Task: estimate the DFT-HSE06 result for As_Ga-V_Ga in zincblende GaAs in F-43m (charge -2, spin 1/2, about Cs symmetry, nucleus: As with 3 Ga at 2.43 to 2.44 Å, 7.84 Å from the atom with the most spin) (remark: the isotropic part lacks core polarization; in a test radical the isotropic part was over 25% off the all-electron value).
Answer: isotropic part of the ⁷⁵As hyperfine interaction 89.8 MHz and b(⁷⁵As) (anisotropic hf term, A∥ = a + 2b) 4.25 MHz